First-principles data

atomic Cl adsorbed on Al-terminated γ-TiAl(110) precovered with 11.0 Cl per nm² (surface cell area 1.37 nm²) was studied in rev-vdW-DF2 (remark: the surface itself rearranges; the layer rearranges into a lower form than its reference; the layer has a lower arrangement that the search missed; may include a further rebuilding of the surface; the layer is metastable), where its shortest adsorbate-to-substrate Cl–Al bond distance equals 2.30 Å.